First-principles data

[PET-MAD-S 1.6 (machine-learned potential)] FrPtF6 (R-3m) (remark: doubtful: it relaxed to a cell whose proportions differ from the given one's by over 8%): average volume per atom = 18.5 Å³ per atom
[TASK] tungsten hydride (WH) (P63/mmc), -4.5% equibiaxial strain in (0001), other strain components zero: D(E) averaged from about 0.2 eV below to about 0.2 eV above EF = 0.307 states/eV per atom, average Fermi velocity = 5.576 10⁵ m/s